DFT results

With r²SCAN on r²SCAN+rVV10 geometries, we obtain for an unsupported (0001)-oriented slab of 6 cation layers from the P-3m1 hexagonal polymorph of La₂O₃ (indexed on a 3.9 × 3.9 × 6.1 Å cell, 2×2 cell, bare, doped with 1 Hf for La and 1 N for O per 53 Å² cell, dopants in the outermost cation layer) (remark: the same calculation in r2SCAN+rVV10 missed its lab check; includes a lasting rearrangement of the host) a segregation energy from the film's middle (negative if favorable) of -0.738 eV per Hf.